Calculated properties

gaseous GaMe2(SiH3), name: dimethyl(silyl)gallium
functional: G0W0@ωB97X-D3(BJ)//ωB97X-D3(BJ)
electron binding energy of occupied level 1, numbered downward from the highest with degenerate levels taken together: 9.3 eV

aluminum nitride, antimony-on-nitrogen substitution (Sb(N)), charge +1, spin 1/2, about C3v symmetry, nucleus: Al with 4 N at 1.85 to 1.95 Å and 1 Al at 2.61 Å, 4.73 Å from the atom with the most spin, mean of 3 alike
functional: PBEsol on HSE06 geometries
remark: the isotropic part lacks core polarization
²⁷Al isotropic hyperfine coupling constant: 9.74 MHz
²⁷Al dipolar hyperfine coupling b (A∥ = a_iso + 2b): 1.77 MHz

otherwise H-covered diamond(110), reaction SiH3* → SiH2* + H* (decomposition of an adsorbed fragment; the group's H moves to a surface C atom that is bonded to its site) at two bonded surface atoms (C-SiH3 and bare C), 1.07 nm² cell
functional: transition-state theory on rev-vdW-DF2//r2SCAN+rVV10
remark: r2SCAN+rVV10 missed its lab check on barriers; the reference surface relaxed to a lower form
common logarithm of the barrier-crossing rate coefficient in s⁻¹ at 700 °C: 8.8
common logarithm of the barrier-crossing rate coefficient in s⁻¹ at 900 °C: 9.5
common logarithm of the barrier-crossing rate coefficient in s⁻¹ at 1100 °C: 10.0

amorphous InGaO_x (In/Ga = 2/1), O atom (bonded to 4 In at 2.16 to 2.21 Å), no defects, quench #8
functional: r²SCAN
remark: such values missed their lab check; a learned potential made the glass
¹⁷O NMR quadrupolar coupling parameter C_Q: -1.98 MHz
η (EFG): 0.42

hexagonal La2O3 in P-3m1, C on La's site, net spin 0 μB at charge +1 and 1 μB at charge 0
functional: r²SCAN
remark: one charge is never the lowest (negative U)
ΔQ in the one-dimensional configuration coordinate diagram (+1/0): 3.17 amu^½ Å
largest atom displacement on changing charge state, +1/0: 0.18 angstrom

(111) facet of MgO, hydroxylated to 13.1 bridging OH per nm², surface O atom (bonded to H, and to C of the adsorbate; donating an H bond to F; 2.4 Å above the adsorbate-free surface's top heavy atom) beside reacted CF2 (split into CHFO (with OH from the slab, with no bond to the surface) and F (on Mg)), surface coverage 1.09 nm⁻²
functional: PBEsol ΔSCF on r2SCAN+rVV10 geometries
remark: its lab check passed, but had no case like this; other products may be lower; less sure, as electrons probably drifted into a level that the hole pulls down
EB(O 1s) (adsorbate-free surface E_vac = 0, calibrated to one experimental line): 537.79 eV
binding energy offset of the oxygen 1s photoemission peak from the substrate's own peak: 5.43 eV

the reaction SiCl3OC(CH3)(CHC(CH3)(O))* → acac* + SiCl3* on Co/Si-terminated CoSi2(110), acac: acetylacetonate
functional: rev-vdW-DF2
remark: this method missed its lab check; only an estimate, as no saddle converged
TS energy vs. gas-phase reactant: -1.32 eV

a 3-atom Nb cluster on Ag(111), lowest form found, unreacted with the surface
functional: GGA-PBEsol
remark: the same calculation in r2SCAN+rVV10 missed its lab check; the program warned about an electronic state
energy released per atom on forming the adsorbed cluster from free gas-phase atoms (positive if exothermic): 5.35 eV

[WCl(OH)5]²⁻(aq), spin-1 octahedral complex
functional: ωB97M-V/SMD//B3LYP-D4 with 12 explicit outer waters
net IAO charge on the outer-sphere waters: -0.65 e

clean rutile TiO2(110), ordered monolayer of the thiol C6H6S (R-SH → RS* + H*, R = phenyl, H* on a surface anion), packing density 3.49 molecules/nm², 2 per supercell
functional: r2SCAN+rVV10 on rev-vdW-DF2 geometries
remark: this kind of calculation missed its lab check; sensitive to the slab's thickness; such changes were mostly too negative; protons moved, so the layer isn't quite the equation's product
coating-induced vacuum level shift without band bending: -1.03 eV

cubic yttria, zirconium–vacancy complex (Zr(Y)–Vac(O)), q = +1, 6-fold coordinated Y site, host Y–O bond lengths 2.25–2.33 Å
functional: r²SCAN
Bader partial charge q on one oxygen atom lying 4.6 Å from the defect center: -1.47 e

gas-phase protolysis MoCp2Cl2 + HCl → MoCpCl3 + CpH
functional: ωB97M-V//ωB97X-D3(BJ)
remark: this method missed its lab check on activation energies; spin-contaminated; part of the path wasn't followed, so the barrier may be higher
H(TS) − H(separated reactants) at 298 K on the singlet (S = 0) surface: 139.4 kJ mol⁻¹